Within GGA-PBEsol, the band of the bend of CH bonded to two C and Hf (mixed with the C-C stretch of CH bonded to two C and Hf; the highest in wavenumber of 6 such; 2 modes per cell) at the reacting site after the step O-H* + (O)2Hf(C5H5)(NMe2)* → (O)3Hf(C5H5)* + HNMe2 (earlier: HfCp(NMe2)3 binds at O-H and loses NMe2 as HNMe2, then the grafted group loses NMe2 as HNMe2 to another O-H) on amorphous SiO2 with 4.1 OH/nm² (1.5 nm² cell) (remark: not checked against measurements; one small patch, and a learned potential made the glass; the product may have lower forms) is found to have an out-of-plane IR intensity per cell of 0.1 km/mol.